Simulation summary

1. Fe6Co4MnNi (C2/m): PBEsol+DMFT maximum long-time d-shell magnetic moment in the paramagnetic phase 2.229 μ_B, maximum equal-time d-shell moment 2.865 μ_B
2. FeSn2 (P4/mmm): PBEsol+DMFT maximum long-time d-shell magnetic moment in the paramagnetic phase 1.335 μ_B, maximum equal-time d-shell moment 2.083 μ_B, m*/m_band 3.398